DFT results

formula & case & functional & remark & core-level C 1s binding-energy shift (relative to C bonded to 3 H and Zn in gaseous ZnMe2) [eV] & initial-state part of the C 1s shift (relative to C bonded to 3 H and Zn in gaseous ZnMe2) [eV] & final-state (screening) part of the C 1s shift (relative to C bonded to 3 H and Zn in gaseous ZnMe2) [eV] \\
\hline
Si(100)-(2×1), with one H on each dimer atom & C atom (in CH3; bonded to 3 H, and to Si of the surface) of reacted ZnMe2 (split into CH3Zn (on Si) and CH3 (on Si)), coverage 0.85 per nm² & r2SCAN ΔSCF on r2SCAN+rVV10 geometries & not checked against measurements; other products may be lower & -0.55 & 1.29 & -1.84 \\